crystal & system & method & remark & n-type SBH (polarization away from the interface) [eV] & n-type Schottky barrier with polarisation pointing towards the interface [eV] & Φp (P pointing away from the interface) [eV] & EF − EV at the interface that the polarisation points towards [eV] \\
\hline
short-circuited CoSi2(111)/Al0.75Sc0.25N(0001)/CoSi2(111) capacitor with a wurtzite film and Si-terminated electrodes & 8 cation planes thick, ordered alloy with zigzag chains of the rarer cation, fluorite-type CoSi2 strained to fit the film, abrupt single-domain model & HSE06 band edges on the r2SCAN+rVV10 line-up & this method missed its lab check; an electrode reconstructed & 1.77 & 2.25 & 3.29 & 2.81 \\
a shorted capacitor of wurtzite GaN (0001) between WSi2(110) electrodes & 8 cation planes thick, tetragonal WSi2 strained to fit the film, abrupt single-domain model & r2SCAN+rVV10 & the same calculation in HSE06 missed its lab check; the electrode is strained by up to 6.1%; an electrode reconstructed; in GaN, electron barriers came out too high and hole barriers too low & 0.49 & 1.41 & 1.81 & 0.89 \\
short-circuited TiN(111)/GaN(0001)/TiN(111) capacitor with a wurtzite film and N-terminated electrodes & 8 cation layers thick, rock-salt TiN strained to match the film, abrupt interfaces, single domain & self-consistent HSE06 on r2SCAN+rVV10 geometries & the same calculation in HSE06 missed its lab check; the electrode is strained by up to 6.6%; an electrode reconstructed; sensitive to the k-mesh; in GaN, electron barriers came out too high and hole barriers too low; a hybrid is unreliable in the metal & 1.35 & 1.30 & 1.92 & 1.97 \\
MFM capacitor at 0 V (ferroelectric: tetragonal P4mm PbTiO3 (001), both electrodes: Pt (001)) & 21 cation planes thick, ending in PbO, fcc Pt strained to fit the film, abrupt single-domain model & HSE06 band edges on the r2SCAN+rVV10 line-up & this method missed its lab check & 1.73 & 1.39 & 1.20 & 1.54 \\
short-circuited TiN(111)/Al0.67Sc0.33N(0001)/TiN(111) capacitor with a wurtzite film and Ti-terminated electrodes & 8 cation planes thick, ordered alloy with zigzag chains of the rarer cation, rock-salt TiN strained to fit the film, abrupt single-domain model, with 2/3 N added for each outermost cation at its top interface, polarized away from the top interface & TASK on r2SCAN+rVV10 geometries & the same calculation in HSE06 missed its lab check; the electrode is strained by up to 5.6%; an electrode reconstructed & 2.24 & 2.08 & 1.76 & 1.92 \\
a shorted capacitor of tetragonal (P4mm) BaTiO3 (001) between TiC(001) electrodes & 16 cation planes thick, ending in TiO2 below and BaO above, rock-salt TiC strained to fit the film, abrupt single-domain model, polarized away from the top interface & RPBE on r2SCAN+rVV10 geometries & the same calculation in HSE06 missed its lab check; the electrode is strained by up to 8.2%; sensitive to the k-mesh; carriers spilled into the film in r2SCAN+rVV10, so barriers and fields reflect a pinned band edge, not the interface & -0.16 & -0.14 & 2.07 & 2.05 \\
(111)-oriented polar orthorhombic Hf0.5Zr0.5O2 (space group Pca2_1) between short-circuited (0001)-oriented ruthenium electrodes & 6 cation planes thick, ordered alloy, at -1% biaxial strain, hcp Ru strained to fit the film, abrupt single-domain model, polarization counted from cubic fluorite & LDA on r2SCAN+rVV10 geometries & the same calculation in HSE06 missed its lab check & 1.50 & 1.70 & 2.49 & 2.29 \\
a shorted capacitor of wurtzite Al0.67Sc0.33N (0001) between Pt(111) electrodes & 8 cation planes thick, ordered alloy with zigzag chains of the rarer cation, at -2% biaxial strain, fcc Pt strained to fit the film, abrupt single-domain model & PBEsol with a finer k-mesh on r2SCAN+rVV10 geometries & the same calculation in HSE06 missed its lab check & 1.74 & 2.13 & 1.35 & 0.96 \\